ordered Mg$_{0.5}$Zn$_{0.5}$O [P$\bar{4}$m2, no. 115], neutral magnesium vacancy, 32-atom supercell; optB88-vdW; net spin moment of the cell: 2 μB; largest spin moment on one atom: 0.318 μB
TiMoCN [P3m1, no. 156], substitutional boron on the carbon site (site 2 of 2), site fraction 1/8; PBEsol; density of states within about 0.4 eV of the Fermi level: 0.507 states/eV per atom
HfTaSe4 [P2/m]; LDA; density of states within about 0.2 eV of the Fermi level: 0.332 states/eV per atom
GeSe$_{2}$ [P$\bar{3}$m1, no. 164], free-standing 2D crystal, 1L; optB86b-vdW; cleavage energy: 0.38 J/m²